CdHgMgTe₄Zn (space group Aem2) | GGA-PBE | ΔEf: -0.48 eV atom⁻¹
Cd₅SeTe₄ (space group Cm), Al(Cd) defect (site 3 of 5), substitution level 1/15 | GGA-PBEsol | unit-cell parameter a: 7.893 Å | unit-cell parameter b: 4.549 Å | cell parameter along the c axis: 18.59 Å | average of the 4 shortest interatomic distances from the doping site: 2.660 Å | relative change in mean atomic volume: -0.088 %
IrSiTa (space group Pnma) | GGA-PBEsol | DOS within ~0.4 eV of EF: 0.317 states/eV per atom
Janus SSeSn, atomically thin sheet, layer count 1 | HSE06@PBE (remark: doubtful) | CBM depth below vacuum: 5.17 eV
W2MoS3Se3 (space group Cm) | GLLB-SC (remark: doubtful) | electron effective mass: 0.57 m_0
rock-salt CSn, (001) slab, film 4.7 angstroms in thickness | DFT-LDA (remark: doubtful: it includes the strain energy of another functional's geometry) | surface energy σ: 1.04 J m-2
AuCuNi₄Sn₂ (space group R3̄m), Fe(Ni) defect (next to 1 Au, 3 Cu, 6 Ni and 4 Sn), doped with 6.25% iron | AM05 | DOS within ~0.4 eV of EF: 0.605 states/eV per atom | spin polarisation in the vicinity of the Fermi level: -12.25 % | cell spin magnetic moment: 2.471 Bohr magnetons | largest on-site spin moment: 2.135 Bohr magnetons
CGeSn₂ (space group P4̄m2) | GGA-PBEsol | mean atomic volume: 21.7 Å³/atom
AuCrO₇V₂ (space group C2), neutral Crᵢ defect, 33-atom host supercell | GGA-PBEsol | cell spin magnetic moment: 15 Bohr magnetons | largest on-site spin moment: 2.416 Bohr magnetons
CdO₄Zn₃ (space group Amm2) | GGA-PBEsol | ΔEf: -1.32 eV atom⁻¹
Co2Cu (space group P-3m1) | MEAM (force field) | C44: 58.88 GPa | VRH Poisson's ratio: 0.338 | vL (polycrystal): 5.705 km/s | speed of sound (shear waves, polycrystal): 2.823 km/s | θD from elastic constants: 419.3 K
GeN₄Si₂ (space group P2₁/m), (010) slab, film 7.4 angstroms in thickness | DFT-LDA | VBM depth below vacuum: 5.97 eV